First-principles data

PbGeO2 (P4mm, tetragonal)
functional: rev-vdW-DF2
incompressibility: 42 GPa

Pd2GeSi (P21/m, monoclinic)
functional: PBEsol+SOC
electronic DOS in a window of about ±0.2 eV centered on the Fermi energy: 0.287 states/eV per atom